DFT results

We ran transition-state theory on PBEsol with r²SCAN+rVV10's prefactor on Ta/Cu(111) (single adatom, B step, triangular microfacet) (remark: the same calculation in r2SCAN+rVV10 missed its lab check on barriers; the adatom is metastable, as it's lower once it enters or rearranges the surface; functionals disagree on its spin) and found that its interlayer mass-transport rate per path, hopping mechanism, downward, at 25 °C is 5.1e-08 s⁻¹, its interlayer mass-transport rate per path, hopping mechanism, downward, at 100 °C is 0.00041 s⁻¹, its interlayer mass-transport rate per path, hopping mechanism, downward, at 250 °C is 12 s⁻¹ and its interlayer mass-transport rate per path, hopping mechanism, downward, at 400 °C is 3600 s⁻¹.
When Ir/Ir(111), single adatom at an A-type step with alternating Ir and In edge atoms is calculated with transition-state theory on r²SCAN+rVV10 (remark: this method missed its lab check on barriers; the adatom is metastable, as it's lower once it enters or rearranges the surface; the added element's arrangement is assumed), the interlayer mass-transport rate per path, hopping mechanism, downward, at 25 °C is 3.4e-06 s⁻¹, the interlayer mass-transport rate per path, hopping mechanism, downward, at 100 °C is 0.013 s⁻¹, the interlayer mass-transport rate per path, hopping mechanism, downward, at 250 °C is 150 s⁻¹ and the interlayer mass-transport rate per path, hopping mechanism, downward, at 400 °C is 26000 s⁻¹.